Simulation summary

Q: What does DFT-r2SCAN give for Fe3Pt (space group R-3m)?
A: The density is 11.52 g/cm³, the cohesive energy is 5.07 eV/atom and the states at Fermi level is 0.51 per eV per atom.

Task: estimate the DFT-r2SCAN result for MgNi11 (space group No. 71).
Answer: density 8.49 g/cm³, energy above competing phases 46 meV/atom, cohesive energy 4.40 eV/atom and states at Fermi level 1.07 per eV per atom

Q: What does DFT-r2SCAN give for K2BaGe4 (space group No. 156)?
A: The density is 2.62 g/cm³ and the cohesive energy is 3.00 eV/atom.

Q: What does DFT-r2SCAN give for Cs2AgGaF6 (space group No. 225)?
A: The density is 5.44 g/cm³ and the cohesive energy is 3.93 eV/atom.

Q: What does DFT-PBE give for Tm2Pd3PtSn2 (space group No. 160)?
A: The density is 11.77 g/cm³ and the states at Fermi level is 0.45 per eV per atom.

Task: estimate the DFT-PBE result for Zr8Fe3Sb (space group No. 89).
Answer: density 7.05 g/cm³, energy above competing phases 70 meV/atom, cohesive energy 5.81 eV/atom and states at Fermi level 1.12 per eV per atom

Q: What does r2SCAN+rVV10 give for LaAgSeI2 (space group No. 166)?
A: The density is 5.36 g/cm³ and the cohesive energy is 3.93 eV/atom.

Q: What does DFT-r2SCAN give for LiAgCl4 (space group No. 12)?
A: The density is 3.09 g/cm³, the energy above competing phases is 56 meV/atom and the cohesive energy is 2.52 eV/atom.

Task: estimate the r2SCAN+U+rVV10 result for CdCl2-type CoCl2 (space group R-3m).
Answer: density 3.44 g/cm³ and energy above competing phases -424 meV/atom
Experimentally, it has a density of 3.36 g/cm³ (hexagonal, 298 K).

Q: What does r2SCAN+rVV10 give for Mg3SbAs (space group No. 62)?
A: The density is 3.66 g/cm³, the energy above competing phases is 51 meV/atom and the cohesive energy is 2.85 eV/atom.

Q: What does r2SCAN+rVV10 give for Ca4MnSe5 (space group No. 166)?
A: The density is 4.13 g/cm³, the energy above competing phases is 28 meV/atom and the cohesive energy is 4.61 eV/atom.

Task: estimate the DFT-r2SCAN result for RbOsF6 (space group R-3).
Answer: density 5.10 g/cm³, energy above competing phases -166 meV/atom and cohesive energy 4.19 eV/atom